Computed values

4H-SiC [P63mc], vanadium (V, which isn't a vacancy) on Si's site next to interstitial F, 4H polytype, charge +1, spin 1/2, on the quasi-cubic site of Si, about C1 symmetry, nucleus: C with 3 Si at 1.85 to 1.87 Å and 1 V at 1.96 Å, 1.96 Å from the atom with the most spin
functional: r²SCAN on HSE06 geometries
remark: in a test radical the isotropic part was over 25% off the all-electron value
isotropic ¹³C hyperfine coupling constant: -11.8 MHz
dipolar part of the ¹³C hyperfine interaction, (A∥ − A$_{iso}$)/2: 2.04 MHz

C [Fd-3m], Al-Al pair ($\mathrm{Al_{C}}$–$\mathrm{Al_{C}}$), charge +1, spin 1/2, about Cs symmetry, nucleus: C with 4 C at 1.53 to 1.54 Å, 2.4 Å from the atom with the most spin, mean of 2 alike
functional: DD-PBE0 on HSE06 geometries
isotropic ¹³C hyperfine coupling constant: 14.6 MHz
dipolar part of the ¹³C hyperfine interaction, (A∥ − A$_{iso}$)/2: 4.96 MHz
local spin population from Voronoi analysis: 0.034 electrons